{"formula": "La3ZrN4", "sg": "C2/c", "xc": "r2SCAN meta-GGA", "net magnetization [μB/atom]": 0.00}
{"formula": "Ni9Sn", "sg": "Cmmm", "xc": "r2SCAN meta-GGA", "volume [Å³/atom]": 11.4}
{"formula": "orthorhombic MnFe3Al8", "sg": "C222", "xc": "r2SCAN meta-GGA", "volume [Å³/atom]": 13.4}
{"formula": "hexagonal Sc2MnCo3", "sg": "P63/mmc", "xc": "r2SCAN+rVV10", "compression modulus [GPa]": 125}